MgGaOSCl (space group P-3m1); HSE06; theoretical band gap: 4.08 eV